Calculated properties

Ag4Se5Sn2 (R-3m, no. 166) was studied in r2SCAN+rVV10, where its intraband plasma frequency equals 2.45 eV, its r.m.s. Fermi speed equals 3.44 ×10⁵ m/s, its ρλ equals 30.3 ×10⁻¹⁶ Ω m², its min. plasma freq. equals 1.21 eV, its largest principal value of ωp equals 2.87 eV and its ρ0λ along the best axis equals 22.5 ×10⁻¹⁶ Ω m².
Within r2SCAN+SOC, SrMn2C2 (I4/mmm) is found to have a magnetocrystalline anisotropy energy per unit volume of 2.23 MJ/m³ and a MCA energy of 0.47 meV per magnetic atom.
I6In2NaPm (R3, no. 146) was studied in r2SCAN+rVV10, where its electron mass m* in the basal (ab) plane equals 3.1 m_0 and its me* along c equals 1.7 m_0.
TaV4Mn5 (P4/mmm) was studied in r²SCAN, where its stiffness coefficient c11 equals 226 GPa, its stiffness coefficient c12 equals 38.7 GPa, its stiffness coefficient c13 equals 70.1 GPa, its stiffness coefficient c33 equals 151 GPa, its stiffness coefficient c44 equals 86.9 GPa and its stiffness coefficient c66 equals 74.0 GPa.
InO4V (C2/m, no. 12) was studied in r2SCAN shifted to the HSE06 gap, where its long-wavelength refractive index equals 2.20, its high-frequency relative permittivity equals 4.84, its n(589 nm) equals 2.31, its static electronic birefringence equals 0.239, its birefringence at 589 nm equals 0.333 and its Abbe's number equals 13.
Tl4OF2 (I-42m) was studied in r2SCAN+rVV10, where its cell volume per atom equals 22 Å³/atom.
Within r²SCAN, LaMn3Ge2 (P63/mmc) is found to have a G-modulus of 33.8 GPa, an elastic modulus (E) of 87.9 GPa, a Poisson coefficient of 0.30, a density of 6.46 g cm⁻³, an incompressibility K of 73.6 GPa and a universal elastic anisotropy index of 0.60.
AgTa2Te4 (Pm, no. 6) was studied in r2SCAN+rVV10, where its imaginary part of the interband dielectric function at 0.5 eV equals 16, its imaginary part of the interband dielectric function at 0.75 eV equals 14, its imaginary part of the interband dielectric function at 1 eV equals 14, its imaginary part of the interband dielectric function at 1.25 eV equals 11, its imaginary part of the interband dielectric function at 1.5 eV equals 8.8 and its imaginary part of the interband dielectric function at 2 eV equals 9.6.
BiIRa2 (R-3m, no. 166) was studied in r2SCAN+rVV10, where its formation energy per atom equals -1.5 eV atom⁻¹.
Within r²SCAN, FH2O2Y (P21/m, no. 11) is found to have a cell volume per atom of 10 Å³/atom.
GaSnTi4 (C2/m, no. 12) was studied in r²SCAN, where its per-atom electron population of the occupied Ti(3d) states equals 2.9, its occupied Ti 3d band centre relative to EF equals -1.26 eV, its per-atom electron population of the occupied Ga(4s) states equals 1.2, its occupied Ga 4s band centre relative to EF equals -6.74 eV, its per-atom electron population of the occupied Ga(4p) states equals 2.6 and its occupied Ga 4p band centre relative to EF equals -2.68 eV.
honeycomb layered Co2Na3O6Sb was studied in r2SCAN+U, where its Sb quadrupolar coupling constant CQ (absolute value) equals 37.0 MHz and its highest Sb NQR frequency equals 10.8 MHz.